Computed values

r2SCAN+rVV10//rev-vdW-DF2 predicts that CH₃CH(CH₃)OH* → CH₃CH(CH₂)OH* + H* on Ir(111) at an hfac precoverage of 1.9 nm⁻² (1.61 nm² cell, hfac: hexafluoroacetylacetonate) (remark: the same calculation in rev-vdW-DF2 missed its lab check on clean surfaces' barriers; any barrier to entering the layer is left out) has an energy of the transition state relative to the gas-phase reactant of -0.79 eV. r2SCAN+rVV10//rev-vdW-DF2 predicts that the reaction Si2H6* → 2 SiH3* on Rh(211) precovered with 5.6 Cl per nm² (1.07 nm² cell) (remark: the same calculation in rev-vdW-DF2 missed its lab check on clean surfaces' barriers; the path may rise further; any barrier to entering the layer is left out; only an estimate, as no saddle converged; the slab's lower magnetic state isn't used; the top lies below the separated reactants or products) has an energy of the transition state relative to the gas-phase reactant of -0.50 eV. r2SCAN+rVV10//rev-vdW-DF2 predicts that decomposition of adsorbed HCOOH to adsorbed HCO and adsorbed OH on Ru(0001) with 9.8 preadsorbed O atoms per nm² (1.02 nm² cell) (remark: the same calculation in rev-vdW-DF2 missed its lab check on clean surfaces' barriers; the barrier may be too high, as the path starts above the reactants' lowest state; the layer rearranges into a higher form than its reference, and a lower one may exist; any barrier to entering the layer is left out) has an energy of the transition state relative to the gas-phase reactant of -0.30 eV. RPBE//rev-vdW-DF2 predicts that the reaction HCHO* → CH2* + O* on Mo(110) precovered with 1.8 CH2CHCHCH2 per nm² (1.12 nm² cell) (remark: the layer has a lower arrangement that the search missed; any barrier to entering the layer is left out) has an energy of the transition state relative to the gas-phase reactant of -1.09 eV. RPBE//rev-vdW-DF2 gives the reaction NiCp(NO)* → Ni(cyclo[CCHCHCHCH])(NO)* + H* on Al/Ni-terminated NiAl(110) precovered with 3.0 (Cp) per nm² (1.64 nm² cell) (remark: any barrier to entering the layer is left out) an energy of the transition state relative to the gas-phase reactant of 2.51 eV. rev-vdW-DF2 predicts that bond cleavage in RhCl(CO)₂* yielding Rh(CO)₂* and Cl* on the Al/Rh-terminated (110) facet of RhAl decorated with Rh adatoms at 15.8 nm⁻² (1.01 nm² cell) (remark: this method missed its lab check on clean surfaces' barriers) has an energy of the transition state relative to the gas-phase reactant of -3.98 eV. r2SCAN+rVV10//rev-vdW-DF2 gives the reaction W((CH3)3CN)2(N(CH3)2)2* → W(CH3C(CH2)(CH3)N)((CH3)3CN)(N(CH3)2)2* + H* on Si-terminated tetragonal WSi2(112) (remark: the same calculation in rev-vdW-DF2 missed its lab check) an energy of the transition state relative to the gas-phase reactant of -1.88 eV.